Computed values

In₂AgNaTe₄ in I-42m, no. 121, Si dopant on an In site, 1 out of 10
functional: hybrid DFT (HSE06)
computed maximum bandgap in the neighbourhood of the Fermi energy: 0.893 eV
computed HOMO-LUMO gap: 0.000 eV